Calculated properties

Q: What does r2SCAN+SOC give for Cd substituting for Mg (site 2 of 5) in Mg14InSn [P4/mmm] (1 in 28) (remark: doubtful: it includes the strain energy of another functional's geometry)?
A: The substitution energy is -0.29 eV.

Task: estimate the HSE06 hybrid DFT result for a neutral N interstitial in YRh5SnP2 [P4/mmm] (36-atom cell).
Answer: density of states within about 0.4 eV of the Fermi level 0.265 states/eV per atom

Q: What does HISS give for a lead-for-zinc substitution in ilmenite-type zinc metagermanate (1 in every 8 substituted)?
A: The calculated widest gap near the Fermi level is 3.355 eV and the calculated gap between filled and empty levels is 3.355 eV.

Task: estimate the vdW-DF result for a neutral vacancy on the strontium sublattice in SrPdRhGe2 [I-4m2, no. 119] (cell size N_atoms = 25).
Answer: density of states within about 0.4 eV of the Fermi level 0.587 states/eV per atom

Q: What does r2SCAN meta-GGA give for Mg4AgGa5 [P4/mmm, no. 123] (remark: doubtful)?
A: The density of states within about 0.2 eV of the Fermi level is 0.294 states/eV per atom.

Q: What does DFT (PBEsol) give for MnRhCoSi [F-43m]?
A: The elastic constant C12 is 195.7 GPa, the elastic constant C44 is 117.9 GPa, the largest spin moment on one atom is 3.295 μB, the Poisson's ratio (Hill average) is 0.330, the longitudinal speed of sound in a polycrystal is 6.489 km/s and the transverse speed of sound in a polycrystal is 3.271 km/s.

Q: What does HSE06 hybrid DFT give for a neutral vacancy on the gallium sublattice (site 1 of 3) in Sr3Ag2Ga7 [C2/m, no. 12] (36-atom cell, μ_i = μ_i(pure element)) (remark: doubtful: it includes the strain energy of another functional's geometry)?
A: The formation energy is 1.35 eV.

Q: What does r2SCAN+D3(BJ) give for Sb substituting for Se (site 2 of 3) in PdNb2Se6 [C2/m] (1 in 30)?
A: The lattice constant a is 12.60 Å, the lattice constant b is 3.369 Å, the lattice constant c is 10.53 Å, the mean distance from the doped site to its 3 nearest neighbours is 2.775 Å and the change in volume per atom is 0.453 %.

Q: What does HSE06 hybrid DFT give for a neutral germanium-on-silicon antisite defect (site 2 of 10) in Sn3GeSi10 [Cm, no. 8] (cell size N_atoms = 42) (remark: doubtful: the average over energy may be far from the value at the Fermi level itself, and can even change the other way)?
A: The density of states within about 0.4 eV of the Fermi level is 0.049 states/eV per atom.

Task: estimate the PET-OMat-S (machine-learned potential) result for the (001) surface of rock-salt InSe [Fm-3m] (8.7 Å film).
Answer: surface energy 0.18 J/m2

Q: What does HSE06 hybrid DFT give for Cs2Cd2SPo2 [C2/m]?
A: The calculated smallest direct gap is 1.712 eV.

As measured, undoped BaZrO3 (cubic perovskite, Pm-3m) has a band gap of 5.3 eV.
Task: estimate the WC result for a tantalum-for-zirconium substitution in BaZrO3 (barium zirconate) [I4/mcm, no. 140] (1 in every 8 substituted).
Answer: calculated widest gap near the Fermi level 2.891 eV and calculated gap between filled and empty levels 0.000 eV